Calculations on CuGaMn2 in I4/mmm, no. 139 with r2SCAN meta-GGA yield a volumetric mass density of 7.39 g/cm3, a ΔE vs. competing phases of 42 meV per atom, an E_coh of 3.44 eV/atom and a Fermi-level density of states of 0.40 per eV per atom.

Calculations on AlAs3V2 in P63/mcm, no. 193 with r2SCAN+rVV10 yield a volumetric mass density of 5.71 g/cm3, a ΔE vs. competing phases of 170 meV per atom, an E_coh of 4.28 eV/atom and a Fermi-level density of states of 0.77 per eV per atom.

With r2SCAN+rVV10, we obtain for MoO5Si in P4/n, no. 85 a volumetric mass density of 4.11 g/cm3, a ΔE vs. competing phases of 30 meV per atom and an E_coh of 6.06 eV/atom.

With r2SCAN meta-GGA, we obtain for Co4GeNb5 in P4/mmm, no. 123 a volumetric mass density of 8.53 g/cm3, a ΔE vs. competing phases of 140 meV per atom, an E_coh of 5.60 eV/atom and a Fermi-level density of states of 0.44 per eV per atom.

Calculations on fluorite-type MgF2 in Fm-3m with r2SCAN meta-GGA yield a volumetric mass density of 3.47 g/cm3, a ΔE vs. competing phases of 155 meV per atom and an E_coh of 4.84 eV/atom. In the lab, MgF2 (P42/mnm) shows a density of 3.17 g/cm³ (ceramic, hot-pressed) and a cohesive energy of 4.91 eV per atom (heats of formation).

Calculations on F8GePt in C2/c, no. 15 (spin-unpolarized) with r2SCAN+rVV10 yield a volumetric mass density of 5.87 g/cm3 and an E_coh of 3.73 eV/atom.

Calculations on LaF3 in Pm-3n with r2SCAN meta-GGA yield a volumetric mass density of 6.55 g/cm3, a ΔE vs. competing phases of 120 meV per atom and an E_coh of 6.03 eV/atom. In experiments on LaF3 (P-3c1), the density is 5.94 g/cm³ (given as specific gravity) and the cohesive energy is 6.13 eV per atom (heats of formation).

With r2SCAN meta-GGA, we obtain for CaBi2SiO6 in P42/mcm a volumetric mass density of 6.20 g/cm3, a ΔE vs. competing phases of 154 meV per atom and an E_coh of 4.97 eV/atom.